## Sc4Ir2In (R-3m), neutral indium monovacancy, 49-atom cell, μi = μi(pure element)
r2SCAN results
formation energy: 1.47 eV

## Ni4ZnO8 (R-3m), neutral oxygen monovacancy (3-fold site), 26-atom cell, μi = μi(pure element)
PBEsol results
remark: not the ground state; doubtful: the cell isn't fully relaxed
formation energy: 1.78 eV

## YNi5B2 (Immm), neutral yttrium monovacancy, 32-atom cell, μi = μi(pure element)
LDA results
remark: doubtful: it includes the strain energy of another functional's geometry
formation energy: 5.34 eV

## ordered Ba0.75Ca0.25 (C2/m), neutral antisite calcium on the barium sublattice (site 1 of 3), Ba-rich limit, 32-atom supercell
PBEsol results
formation energy: -0.12 eV

## Sr2YAsO6 (R-3), neutral O vacancy, 30-atom cell, from the pure elements
r²SCAN+D3(BJ) results
formation energy: 4.83 eV

## vacancy-ordered double perovskite K2TiCl6, neutral chlorine monovacancy, 36-atom cell, μi = μi(pure element)
HSE06 results
remark: doubtful: it includes the strain energy of another functional's geometry
formation energy: 1.96 eV

## Hf3S5Te (P31m), neutral antisite sulfur on the tellurium sublattice, 54-atom cell, μi = μi(pure element)
HSE06+D3(BJ) results
remark: doubtful: it includes the strain energy of another functional's geometry
formation energy: -1.29 eV

## CsMgTlF4 (I4mm), neutral antisite thallium on the cesium sublattice, 35-atom cell, μi = μi(pure element)
HSE06 results
remark: doubtful: it includes the strain energy of another functional's geometry
formation energy: 2.02 eV

## ordered Hg0.125Zn0.875S0.5Te0.5 (P3m1), neutral copper interstitial, 48-atom cell, μi = μi(pure element)
PBEsol+D3(BJ) results
remark: doubtful: it includes the strain energy of another functional's geometry
formation energy: 1.44 eV

## In4Ga3P3As4 (Cm), neutral antisite gallium on the arsenic sublattice (site 1 of 4), 42-atom cell, μi = μi(pure element)
HSE06 results
remark: doubtful: it includes the strain energy of another functional's geometry
formation energy: 2.63 eV

## Rh2Zn4GeSi (P-6m2), neutral Rh vacancy (next to 3 Ge and 8 Zn), 32-atom cell, from the pure elements
r2SCAN results
formation energy: 2.23 eV

## CsAgSnCl6 (P312), neutral chlorine monovacancy, 27-atom cell, μi = μi(pure element)
MACE-MPA-0 (machine-learned potential) results
formation energy: 1.60 eV

## CaIn2O4 (Cmcm), neutral oxygen monovacancy (next to 2 Ca and 3 In), 28-atom cell, μi = μi(pure element)
optB88-vdW results
remark: doubtful: it includes the strain energy of another functional's geometry
formation energy: 4.62 eV

## WPd12In3 (P4/mmm), neutral palladium monovacancy (site 2 of 5), 32-atom cell, μi = μi(pure element)
r2SCAN results
formation energy: 1.33 eV

## W2MoAl3N6 (P3m1), neutral antisite tungsten on the molybdenum sublattice, 48-atom cell, μi = μi(pure element)
r²SCAN+rVV10 results
remark: doubtful: the cells may differ in a second way, such as a distortion that only some of them made, so their differences needn't come from the stated change
formation energy: -0.01 eV

## SnPt3Se8 (C2/m), neutral F interstitial, 24-atom cell, from the pure elements
r²SCAN+rVV10 results
formation energy: -1.18 eV